DFT results

cobalt phosphoselenide(1 0 0) (Pca2₁, no. 29), 11.0 Å film; HISS; electron affinity 4.47 eV
delafossite copper(I) aluminate (R3̄m, no. 166), Al-site Ti, 1 in 16; r2SCAN+rVV10; net spin moment of the cell 1 μB
BrCl₃Cs₂I₂Sn (Fmm2, no. 42); M06-SX (remark: doubtful: it includes the strain energy of another functional's geometry); energy of mixing from Cs2SnBr4I2 and Cs2SnCl4I2 in the I4/mmm structure 3.230 meV/atom
MgCd4Se2Te3 (Cm), neutral Cd vacancy (next to 3 Se and 1 Te), 30-atom cell; DFT (r2SCAN); mean outward shift of the defect site's first shell of neighbours -0.044 Å; largest shift of a host atom 0.165 Å
Hf₂Sb₃Sn (P4̄m2, no. 115), neutral Sb-site vacancy (8-fold site), 24-atom cell; hybrid DFT (HSE06); density of states within about 0.4 eV of the Fermi level 0.357 states/eV per atom
BaRh₂Si₂ (P2₁/c, no. 14); BEEF-vdW; calculated band gap 0.00 eV
In₄PdSr (P2₁/m, no. 11), Pd-site Ag, 1 in 4; SOGGA (remark: doubtful: it includes the strain energy of another functional's geometry); substitution energy 1.03 eV
Br₄CaRb₂(0 1 0) (C2/m, no. 12), 10.8 Å film; DFT (PBEsol); ionization energy 5.89 eV
CaAl2Se4, (100) film, about 7 Å thick (on the ordered crystal's own axes); hybrid DFT (HSE06); calculated band gap 3.95 eV
As₄CaHfY₂ (P2/m, no. 10); hybrid DFT (HSE06); density of states within about 0.4 eV of the Fermi level 0.098 states/eV per atom
PdSiZr(101̄0) (P6̄2m, no. 189), 5.7 Å film; r2SCAN+SOC (remark: doubtful: it includes the strain energy of another functional's geometry); surface energy 2.36 J/m2
La2Pd3AgP4 (P-4m2), As substituting for P (site 3 of 3), 25% As; LAK; density of states within about 0.4 eV of the Fermi level 0.327 states/eV per atom
MnMoV₂(1 1 0) (F4̄3m, no. 216), 4.2 Å film; DFT (PBEsol); calculated band gap 0.00 eV
γ-Ti3O5 (C2/c); HISS; density of states within about 0.4 eV of the Fermi level 0.055 states/eV per atom
Ba₃Cu₄P₄ (P3̄m1, no. 164), Ba-site Zr (site 2 of 2), 1 in 9; DFT (r2SCAN); substitution energy 0.12 eV
NbTa₃Zn₄ (I4mm, no. 107); DFT (r2SCAN); volume 16.6 Å³/atom
CN₃Nb₂Ta₂ (P3̄m1, no. 164); hybrid DFT (HSE06); density of states within about 0.4 eV of the Fermi level 0.297 states/eV per atom
AgMg₂Sc₃ (P4/mmm, no. 123); MACE-MPA-0 (machine-learned potential); elastic constant C44 45.60 GPa; Poisson's ratio (Hill average) 0.273; longitudinal speed of sound in a polycrystal 5.104 km/s; transverse speed of sound in a polycrystal 2.850 km/s; elastic Debye temperature 336.3 K
Ta3AlB8 (P6/mmm), neutral O interstitial, 48-atom cell; DFT (r2SCAN); largest shift of a host atom 0.239 Å
B₂NP(1 0 0) (Pmn2₁, no. 31), 4.3 Å film; DFT (PBEsol); electron affinity 5.16 eV
Ag₂MoPd₉ (P4/mmm, no. 123), Pd-site Cu (site 1 of 4), 1 in 18; vdW-DF3-opt1; density of states within about 0.4 eV of the Fermi level 0.979 states/eV per atom
Mn₂O₈Sn₃(1 1 0) (C2/m, no. 12), 10.5 Å film; hybrid DFT (HSE06); ionization energy 6.88 eV
AgCo₂Cu₄ (R3m, no. 160); PET-OMat-S (machine-learned potential); formation energy 0.17 eV/atom
C₄Zr₅ (R3̄m, no. 166); DFT (r2SCAN); formation energy -0.97 eV/atom